Calculations on ordered Ge0.5Si2Sn0.5C2 (P3m1) (+2% biaxial strain in the (10-10) plane) with PBEsol (remark: doubtful) yield an energy difference ΔE with respect to the unstrained lattice of 10.12 meV per atom.
Calculations on ordered In0.5Al1.5O3 (Cm) (+0.5% biaxial strain in the (001) plane) with PBE yield an energy difference ΔE with respect to the unstrained lattice of 0.539 meV per atom and an avg. in-plane stress (+ = tension) of 1.603 GPa.
With PBE, we obtain for cesium silver antimony chloride double perovskite (+3% biaxial strain in the (001) plane, other dimensions held) an energy difference ΔE with respect to the unstrained lattice of 8.990 meV per atom and an avg. in-plane stress (+ = tension) of 1.340 GPa.
With PET-OMAD-S (machine-learned potential), we obtain for B5N2P3 (Imm2) (+1% biaxial strain in the (010) plane) an energy difference ΔE with respect to the unstrained lattice of 3.176 meV per atom and an avg. in-plane stress (+ = tension) of 5.269 GPa.
Calculations on PdTeSe (C2/m) (-1.5% uniaxial strain along [010]) with PET-OMat-S (machine-learned potential) yield an energy difference ΔE with respect to the unstrained lattice of 1.298 meV per atom and a uniaxial stress (tension positive) of -1.139 GPa.
Calculations on GeHfO4 (P2_1/m) (+1.5% uniaxial strain along [100]) with SevenNet-l3i5 (machine-learned potential) (remark: doubtful) yield an energy difference ΔE with respect to the unstrained lattice of 0.893 meV per atom and a uniaxial stress (tension positive) of 1.084 GPa.
Calculations on Sc2Ge2Te5 (P-3m1) (+1% biaxial strain in the (11-20) plane, other dimensions held) with rev-vdW-DF2 yield an energy difference ΔE with respect to the unstrained lattice of 1.281 meV per atom and an avg. in-plane stress (+ = tension) of 0.753 GPa.
Calculations on L12 CuPt3 (+2.4% shear strain between [110] and [001]) with SevenNet-l3i5 (machine-learned potential) yield an energy difference ΔE with respect to the unstrained lattice of 2.402 meV per atom and a shear stress τ of 2.161 GPa.
Calculations on ordered GaP0.125As0.75Sb0.125 (Pmm2) (-2% biaxial strain in the (001) plane) with PET-OMAD-S (machine-learned potential) yield an energy difference ΔE with respect to the unstrained lattice of 5.841 meV per atom and an avg. in-plane stress (+ = tension) of -2.094 GPa.
Calculations on ordered W0.75Mo0.25S0.5Se1.5 (P3m1) (-1.6% biaxial strain in the (0001) plane) with GFN1-xTB (tight binding) yield an energy difference ΔE with respect to the unstrained lattice of 5.993 meV per atom and an avg. in-plane stress (+ = tension) of -3.346 GPa.
With EAM (force field), we obtain for Fe5Mo3 (Im-3m) (+2.4% biaxial strain in the (111) plane) an energy difference ΔE with respect to the unstrained lattice of 17.44 meV per atom and an avg. in-plane stress (+ = tension) of 8.656 GPa.
Calculations on Ti2CrN3 (Immm) (+3% shear strain between [100] and [010]) with PET-OMat-S (machine-learned potential) yield an energy difference ΔE with respect to the unstrained lattice of 2.902 meV per atom and a shear stress τ of 3.327 GPa.
Calculations on SrFeCO2 (P4/mmm) (+2.4% biaxial strain in the (100) plane) with PBEsol (remark: doubtful) yield an energy difference ΔE with respect to the unstrained lattice of 10.68 meV per atom.
With PET-OMat-S (machine-learned potential), we obtain for GdFeO3-type lanthanum titanium trioxide (-0.75% biaxial strain in the (001) plane) an energy difference ΔE with respect to the unstrained lattice of 1.001 meV per atom and an avg. in-plane stress (+ = tension) of -1.699 GPa.
With PET-OMat-S (machine-learned potential), we obtain for CrHf4NbN6 (P-3m1) (+2.4% uniaxial strain along [0001], other dimensions held) an energy difference ΔE with respect to the unstrained lattice of 6.611 meV per atom and a uniaxial stress (tension positive) of 7.845 GPa.
Calculations on PtNi3Ge4 (Pm) (+0.75% biaxial strain in the (100) plane) with MACE-MPA-0 (machine-learned potential) yield an energy difference ΔE with respect to the unstrained lattice of 0.506 meV per atom and an avg. in-plane stress (+ = tension) of 0.742 GPa.